tetragonal InHg<sub>2</sub>LiTe<sub>4</sub> (space group I-4) was studied in r2SCAN meta-GGA, where its magnetization M equals 0.00 Bohr magnetons per atom.
Within r2SCAN meta-GGA, ScNb4C4N (space group P3m1) is found to have a modulus of rigidity of 166 GPa and a modulus of elasticity in tension of 417 GPa.
monoclinic SnCa<sub>2</sub>GeTe<sub>4</sub> (space group Cm) (start: r²SCAN, carriers: holes) was studied in G0W0 from r²SCAN, with spin-orbit coupling where it matters, at 300 K, where its G0W0 hole density-of-states effective mass equals 0.13 mₑ.
Within r2SCAN meta-GGA, rhombohedral Al<sub>3</sub>GaCaON<sub>4</sub> (space group R3m) (temperature: 300) is found to have a c-axis lattice thermal conductivity at room temperature from the Boltzmann transport equation with r2SCAN of 25.14 W/(m K).
Within r2SCAN meta-GGA, tetragonal SnCu<sub>2</sub>Mg<sub>2</sub>Ge (space group P-4m2) is found to have a modulus of rigidity of 39 GPa and a modulus of elasticity in tension of 100 GPa.
Within r2SCAN meta-GGA, the cubic lithium oxide(210) surface (space group Pn-3m) (remark: perhaps lowered by a distortion) is found to have a surface energy per unit area of 0.05 J/m2.
Within r2SCAN meta-GGA, hexagonal Zn<sub>2</sub>Mg<sub>3</sub>Sr (space group P6/mmm) is found to have a theoretical energy band gap of 0.00 eV.
Within r²SCAN+rVV10, tetragonal CdAg<sub>2</sub>GeTe<sub>4</sub> (space group I-4) is found to have a cell volume per atom of 31.7 Å^3/atom.
Within r²SCAN, from the optical spectrum, rhombohedral Sc<sub>4</sub>Sr<sub>3</sub>O<sub>8</sub> (space group R-3m) is found to have a ħω_p (Drude) of 3.55 eV.
Mg14Ti7O12N9 (space group P-3m1) (wavelength: 555, thickness: 200) was studied in PBEsol, from the optical spectrum, where its ħω_p (Drude) equals 2.79 eV.
Cu6HfTaTe7I (space group R3m) (temperature: 300, bands: hse06, carriers: electrons, doping: 19) was studied in perturbation theory (r²SCAN), where its electronic dielectric constant supplied to AMSET equals 8.2.
cubic BePd<sub>6</sub>Ca<sub>2</sub> (space group Fm-3m) was studied in r2SCAN meta-GGA, where its phonon-limited resistivity at room temperature along the most conductive direction (r2SCAN) equals 6.91 micro-ohm cm.
hexagonal W<sub>3</sub>SnO<sub>9</sub> (space group P6/mmm) was studied in r2SCAN meta-GGA, where its transparency bandwidth above the lowest plasmon energy equals 0.86 eV, its width of the hyperbolic energy window equals 1.23 eV, its metric chroma (C*) equals 29, its lightness index L* equals 67, its a* (redness/greenness) equals -8 and its b* component in CIE L*a*b* color space equals 28.
Within r2SCAN meta-GGA, trigonal Mo<sub>3</sub>W<sub>3</sub>Mg<sub>4</sub>O<sub>16</sub> (space group P3m1) is found to have a magnetization M of 0.00 Bohr magnetons per atom.
Within r²SCAN+rVV10, orthorhombic BaB<sub>2</sub>Se<sub>6</sub> (space group Cmce) is found to have a modulus of rigidity of 13 GPa and a modulus of elasticity in tension of 35 GPa.
Within r2SCAN meta-GGA, the (10-10) surface of Sc6Sn2O (space group P-3m1) is found to have a workfunction of 3.81 eV.